| Crystal | Symmetry | Case | Theory | Remark | Result |
|---|---|---|---|---|---|
| lanthanum platinum lead silicide LaPtPb$_{2}$Si | I4mm | uniaxial strain ε = +2.4% along [110] | OFR2 | - | electronic density of states near the Fermi level (within about 0.2 eV) 0.306 states/eV per atom |
| Y$_{3}$MnAl$_{3}$Ga$_{2}$ intermetallic | P$\bar{6}$2m | - | PBEsol | - | electronic density of states near the Fermi level (within about 0.2 eV) 0.545 states/eV per atom; spin polarisation in the vicinity of the Fermi level -48.74 %; maximum local spin moment 2.643 Bohr magnetons |
| La$_{5}$CoSn intermetallic | P4/mmm | -3.6% isotropic strain within the (001) plane | r²SCAN | doubtful | electronic density of states near the Fermi level (within about 0.2 eV) 1.067 states/eV per atom |
| plutonium iridium boride PuIr$_{3}$B$_{2}$ | P6/mmm | - | HSE12s | - | electronic density of states near the Fermi level (within about 0.2 eV) 0.276 states/eV per atom; spin polarisation in the vicinity of the Fermi level 37.76 %; maximum local spin moment 5.049 Bohr magnetons |
| CsCl-type lead monotelluride | - | under 1.5 GPa | r²SCAN | - | electronic density of states near the Fermi level (within about 0.2 eV) 0.558 states/eV per atom; mean carrier speed at the Fermi energy 6.011 10⁵ m/s |
| NbWAl$_{6}$ intermetallic | C2/m | - | revTPSS | - | electronic density of states near the Fermi level (within about 0.2 eV) 0.426 states/eV per atom |
| Ru$_{4}$IrCo intermetallic | P3m1 | -2.4% axial strain along [11$\bar{2}$0] at fixed cross-section | LDA | - | electronic density of states near the Fermi level (within about 0.2 eV) 0.890 states/eV per atom; spin polarisation in the vicinity of the Fermi level -2.58 %; maximum local spin moment 1.041 Bohr magnetons |
| Pt$_{2}$Co$_{3}$ intermetallic | P$\bar{3}$m1 | - | PBEsol+SOC | - | electronic density of states near the Fermi level (within about 0.2 eV) 1.441 states/eV per atom; maximum local spin moment 1.887 Bohr magnetons; largest single-atom μ$_{orb}$ (magnitude) 0.128 Bohr magnetons |
| NbV$_{4}$Rh intermetallic | F$\bar{4}$3m | uniaxial strain ε = +3% along [001] | v2-sregTM | - | electronic density of states near the Fermi level (within about 0.2 eV) 1.299 states/eV per atom |
| lutetium copper nitride Lu$_{2}$CuN$_{3}$ | Immm | lattice parameters set to La$_{2}$CuN$_{3}$ values | r²SCAN | - | electronic density of states near the Fermi level (within about 0.2 eV) 0.524 states/eV per atom |
| rock-salt mercury(II) telluride | - | under 2 GPa | WC | - | electronic density of states near the Fermi level (within about 0.2 eV) 0.536 states/eV per atom; mean carrier speed at the Fermi energy 8.865 10⁵ m/s |
| indium oxide In$_{4}$O$_{3}$ | I4/mmm | - | revTPSS | - | electronic density of states near the Fermi level (within about 0.2 eV) 0.310 states/eV per atom |